MACE-MPA-0 (machine-learned potential) run on wurtzite indium nitride (P63mc), -0.75% biaxial strain in the (11-20) plane finished: elastic strain energy = 1.076 meV per atom, mean in-plane stress (negative in compression) = -1.420 GPa
DFT-LDA run on AlTa2C3 (Cmcm) finished: theoretical band gap = 0.00 eV
DFT (PBE) run on Ge2S3Se, freestanding sheet finished: theoretical minimum direct band gap = 0.316 eV
DFT (PBE) run on Y3Ni2GeSi (Pbcm) finished: magnetization M = 0.00 Bohr magnetons per atom